When Ti2AlGe3 (Amm2) is calculated with r2SCAN, the magnetization M is 0.00 μ_B/atom.
When SnTiO₄ (No. 65) is calculated with r2SCAN+rVV10, the magnetization M is 0.00 μ_B/atom.